Computed values

* Sr2SiGeS6 in No. 225: r2SCAN enthalpy of formation -0.97 eV/atom
* TaMoN in No. 8: r2SCAN enthalpy of formation -0.56 eV/atom
* LuScS2Br2 in No. 25, 2D sheet, layer number N = 1: r2SCAN (remark: doubtful: it includes the strain energy of another functional's geometry) enthalpy of formation -2.24 eV/atom
* Ti3N4 in Pnma: HSE06 enthalpy of formation -1.49 eV/atom
* ZrV2N4 in No. 63: PET-OMat-S (machine-learned potential) enthalpy of formation -1.14 eV/atom
* Tl2PbI4 in No. 12: SCAN+rVV10 (remark: doubtful: it includes the strain energy of another functional's geometry) enthalpy of formation -0.83 eV/atom
* Ba2GeAs2 in No. 14: PBEsol+D3(BJ) enthalpy of formation -0.93 eV/atom
* Ga2Al2S2Te3Se in No. 1: MS2 (remark: doubtful: it includes the strain energy of another functional's geometry) enthalpy of formation -0.63 eV/atom
* BaPtIn2 in Cmcm: r2SCAN enthalpy of formation -0.78 eV/atom
* BaAuSn3 in I4mm: HSE06 (remark: doubtful: it includes the strain energy of another functional's geometry) enthalpy of formation -0.54 eV/atom
* Pd6AgZn2 in No. 69: HSE06 (remark: doubtful: it includes the strain energy of another functional's geometry) enthalpy of formation -0.39 eV/atom
* HfN in No. 194: PET-OMat-S (machine-learned potential) enthalpy of formation -1.77 eV/atom [measured: HfN (Fm-3m): formation enthalpy -373.6 kJ/mol (298.15 K)]
* Rh3Cu3S8 in No. 166: r2SCAN enthalpy of formation -0.48 eV/atom
* Zr2Ti2Te3Se4S in No. 6: rev-vdW-DF2 enthalpy of formation -1.11 eV/atom
* CsHO in No. 62: r2SCAN+rVV10 enthalpy of formation -1.47 eV/atom [measured: CsHO (Cmcm): formation enthalpy -417.2 kJ/mol (298 K)]
* Pt2Pd2Sn in C2/m: r2SCAN enthalpy of formation -0.34 eV/atom